Calculated properties

compound	space group	case	theory	remark	result
BaGa2Ge2O8	No. 14	substitutional Sb on the Ge site (SbGe), Wyckoff position 4e at (0.44, 0.7, 0.07)	r2SCAN with HSE06 band edges	-	N_unpaired (q = +1) 0.00; N_unpaired (q = 0) 1; N_unpaired (q = -1) 0.00
GeSiO4	P3121	(01-11) surface, ending in half a plane of GeO2 over GeO2 and Si, from the bulk band edges	r2SCAN meta-GGA	-	ionisation energy 8.64 eV
Ba2GeTe2Se2	P21/m	(001) surface, ending in Ba over Te, from the bulk band edges	HSE06 hybrid DFT	-	electron affinity 2.45 eV
cubic Y2O3	Ia-3	vacancy of O next to a vacancy of Y	r2SCAN meta-GGA	the host may rearrange around v_O–v_Y(+2)	(+2/−1) CTL above the VBM 0.56 eV